Calculated properties

According to rev-vdW-DF2, adsorbed Al(CH3)Cl on Rh(100) (remark: some starts fell apart, so it may be short-lived) has an adsorbate net charge from Bader charge analysis of 0.74 e, an adsorption-induced work function change at a coverage of one adsorbate per 1.16 nm² of -0.25 eV and a top harmonic vibrational frequency of the adsorbed species of 3029 1/cm. According to rev-vdW-DF2, SiHCl3* on Si-terminated NiSi2(111) precovered by PF3* at 1.7 nm⁻² (supercell area of 1.15 nm²) has an adsorbate net charge from Bader charge analysis of -0.04 e, a ΔWF on adsorption of -0.20 eV and a top harmonic vibrational frequency of the adsorbed species of 2230 1/cm. At the rev-vdW-DF2 level, H2O adsorbed on Ru(0001) precovered with 5.9 C2H5 per nm² (1.02 nm² cell) shows an adsorbate net charge from Bader charge analysis of -0.02 e, a ΔWF on adsorption of 0.06 eV and a top harmonic vibrational frequency of the adsorbed species of 3747 1/cm. At the rev-vdW-DF2 level, MoF on Si-terminated Mo3Si(110) with 5.9 F atoms per nm² preadsorbed (supercell area of 1.35 nm²) (remark: the layer rearranges into a higher form than its reference, and a lower one may exist) shows an adsorbate net charge from Bader charge analysis of 0.23 e, a ΔWF on adsorption of -0.07 eV and a top harmonic vibrational frequency of the adsorbed species of 633 1/cm. At the rev-vdW-DF2 level, the CH2CHCC adsorbate on the Al/Ru-terminated RuAl(110) facet shows an adsorbate net charge from Bader charge analysis of -1.33 e, an adsorption-induced work function change at a coverage of one adsorbate per 1.01 nm² of -0.25 eV and a top harmonic vibrational frequency of the adsorbed species of 3054 1/cm. According to rev-vdW-DF2, adsorbed TaBr on the Al-terminated (110) surface of Al3Ta at a preadsorbed Al coverage of 6.5 atoms nm⁻² (supercell area of 1.4 nm²) has an adsorbate net charge from Bader charge analysis of -0.46 e, a ΔWF on adsorption of 0.25 eV and a top harmonic vibrational frequency of the adsorbed species of 234 1/cm. According to rev-vdW-DF2, SiH2I2 on Si-terminated tetragonal MoSi2(112) in the presence of preadsorbed iodine (5.6 × 10¹⁴ atoms/cm²) (supercell area of 1.24 nm²) (remark: the surface itself rearranges; the search may have missed a lower arrangement of the layer) has an adsorbate net charge from Bader charge analysis of 0.00 e, a ΔWF on adsorption of 0.11 eV and a top harmonic vibrational frequency of the adsorbed species of 2199 1/cm. According to rev-vdW-DF2, SiH4_ad on the NiSi(111) facet terminated by both Ni and Si and already bearing PF3 at a surface density of 2.6 nm⁻² (supercell area of 1.16 nm²) has an adsorbate net charge from Bader charge analysis of 0.03 e, a ΔWF on adsorption of -0.15 eV and a top harmonic vibrational frequency of the adsorbed species of 2191 1/cm. At the rev-vdW-DF2 level, CO-precovered Mo(110) (5.3 CO per nm²) with adsorbed MoCl5 (supercell area of 1.12 nm²) (remark: an adsorbed state may be short-lived; it may split as it lands) shows an adsorbate net charge from Bader charge analysis of -1.64 e, a ΔWF on adsorption of 0.43 eV and a top harmonic vibrational frequency of the adsorbed species of 352 1/cm. At the rev-vdW-DF2 level, CuI(ads) on θ-CuAl2(001) (Al-term., 6.2 C2H5/nm² preadsorbed) (supercell area of 1.46 nm²) (remark: the surface itself rearranges; the layer rearranges into a higher form than its reference, and a lower one may exist; the layer has a lower arrangement that the search missed) shows an adsorbate net charge from Bader charge analysis of -0.76 e, a ΔWF on adsorption of 0.41 eV and a top harmonic vibrational frequency of the adsorbed species of 257 1/cm. According to rev-vdW-DF2, SiCl4_ad on the CoSi(100) facet terminated by both Co and Si and already bearing PF3 at a surface density of 3.4 nm⁻² (supercell area of 1.17 nm²) has an adsorbate net charge from Bader charge analysis of 0.04 e, a ΔWF on adsorption of -0.46 eV and a top harmonic vibrational frequency of the adsorbed species of 603 1/cm. At the rev-vdW-DF2 level, CH2OH* on Al-terminated D0₂₃ (tI16) ZrAl3(110) shows an adsorbate net charge from Bader charge analysis of -0.85 e, an adsorption-induced work function change at a coverage of one adsorbate per 1.47 nm² of -0.46 eV and a top harmonic vibrational frequency of the adsorbed species of 3596 1/cm.